compound & case & method & remark & nuclear quadrupole coupling constant C_Q of ¹⁷O [MHz] \\
\hline
low-density a-InGaZnO$_{4}$ (ρ = 5.24 g/cm³) & O atom (bonded to 1 In and 2 Zn at 1.83 to 2.11 Å), pristine, quenched model 6 & r2SCAN with semicore states & such values missed their lab check; a learned potential made the glass & 5.10 \\